Computed values

Formula & Symmetry & System & Method & Remark & Result & measured \\
\hline
GeSi2N4 & Pm & S substituting for N (site 5 of 8), 6.25% S & GGA-PBEsol & - & length of lattice vector a 7.839 angstrom; b lattice parameter 3.025 angstrom; c-axis lattice parameter 7.965 angstrom; ⟨d⟩ from the doped site to its 3 NNs 2.191 angstrom; volumetric strain based on volume per atom 4.878 % & - \\
ordered InP₀.₆As₀.₄ & I-4m2 & - & GGA-PBE & - & formation energy from the elements -0.24 eV atom⁻¹ & - \\
WNbO₄ & P-6m2 & Sb_W, under +1.5% of biaxial strain in the (0001) plane, 1 in 4 & GGA-PBEsol & doubtful & density of states within about 0.4 eV of the Fermi energy 0.431 states/eV per atom & - \\
Au₂Na₄CSe & Amm2 & - & PW91 & doubtful & density of states within about 0.4 eV of the Fermi energy 0.059 states/eV per atom & - \\
rock salt ScN & - & (001) slab, 6.8 Å film & WC & - & electron affinity χ 3.41 eV & - \\
LaMg4Si3 & P4/mmm & Sb substituting for Si (8-fold site), 1 in 12 & PBE+D3(BJ) & doubtful: it includes the strain energy of another functional's geometry & ΔE_sub 0.07 eV & - \\
ordered PtGe₀.₅Si₀.₅ & Pmn2₁ & (100) slab, 7.3 Å film & LDA & - & density of states within about 0.2 eV of the Fermi energy 0.440 states/eV per atom & - \\
TiPbBr₆ & R3 & 2D sheet, 4 layers & LDA & doubtful & electron affinity χ 5.70 eV & - \\
RbSbF6 & R-3 & neutral F vacancy, 24-atom cell & HSE06@PBE & - & calculated widest band gap in the vicinity of the Fermi level 3.462 eV; calculated ε(lowest unoccupied) − ε(highest occupied) 2.010 eV; total magnetic moment per cell 1 μ_B; largest local magnetic moment (spin contribution) 0.249 μ_B & - \\
Nb₃B₂ & P4/mbm & W_Nb (6-fold site), 1 in 18 & AM05 & doubtful: it includes the strain energy of another functional's geometry & ΔE_sub 0.44 eV & - \\
Ti₂ZrN₃ & Immm & Mn_Ti, 10% Mn & LDA & - & density of states within about 0.4 eV of the Fermi energy 0.403 states/eV per atom; spin polarisation of the electronic states near the Fermi level -0.60 %; total magnetic moment per cell 4.285 μ_B; largest local magnetic moment (spin contribution) 4.050 μ_B & - \\
Ga2Al2As3Sb & R3m & neutral Al-on-Ga antisite (next to 4 As), 32-atom cell & GGA-PBE & - & average outward displacement of the defect's nearest neighbors -0.013 angstrom; maximum displacement of a host atom from its unrelaxed position 0.017 angstrom & - \\
Cu₂As & P4/nmm & (100) slab, 3.7 Å film & r2SCAN+rVV10 & doubtful: it includes the strain energy of another functional's geometry & surface formation energy 0.98 J/m² & - \\
AgZr₂ & I4/mmm & (001) slab, 17.9 Å film & GGA-PBE & - & density of states within about 0.2 eV of the Fermi energy 1.005 states/eV per atom & - \\
BaTaSbO6 & P312 & - & SevenNet-0 (machine-learned potential) & - & lowest optical phonon frequency at Γ (imaginary shown as negative) 84.69 cm^-1 & - \\
Cd3SSe2 & Cmc21 & (110) surface, 4.2 Å film & LAK & - & VBM depth below vacuum 6.30 eV & - \\
GaP & - & neutral Ga_P, 32-atom cell & GGA-PBE & doubtful: the moment doesn't fit the electron count, so bands are partly filled on this k-mesh & calculated widest band gap in the vicinity of the Fermi level 0.896 eV; calculated ε(lowest unoccupied) − ε(highest occupied) 0.000 eV & undoped GaP (zincblende, F-43m): band gap 2.27 eV (300 K, indirect) \\
BaSrCd4As4 & P-3m1 & - & r²SCAN & - & length of lattice vector a 4.517 angstrom; c-axis lattice parameter 15.19 angstrom & - \\
ordered Ga₀.₆Al₀.₄P₀.₂As₀.₈ & Cm & - & GGA-PBE & - & avg. distance from As to its 4 NNs 2.480 angstrom & - \\
Zr₃Mg & Pm-3m & (111) slab, 10.2 Å film & GGA-PBE & - & work function Φ 4.01 eV & - \\
L12 AuPd₃ & - & - & r²SCAN & doubtful & density of states within about 0.4 eV of the Fermi energy 1.086 states/eV per atom & - \\
TaMoS2Se2 & P3m1 & Cl substituting for S (next to 3 Mo), under -1.5% of biaxial strain in the (0001) plane, 12.5% Cl & PBE+D3(BJ) & - & length of lattice vector a 3.241 angstrom; c-axis lattice parameter 12.24 angstrom; ⟨d⟩ from the doped site to its 3 NNs 2.470 angstrom; volumetric strain based on volume per atom -1.333 % & - \\
SiSn & R3m & Al substituting for Si (site 5 of 7), 4.76% Al & GGA-PBEsol & - & length of lattice vector a 4.236 angstrom; c-axis lattice parameter 73.00 angstrom; ⟨d⟩ from the doped site to its 4 NNs 2.634 angstrom; volumetric strain based on volume per atom 0.313 % & - \\
NiZrHfP & P2₁/m & - & GGA-PBEsol & doubtful: it includes the strain energy of another functional's geometry & formation energy from the elements -1.07 eV atom⁻¹ & - \\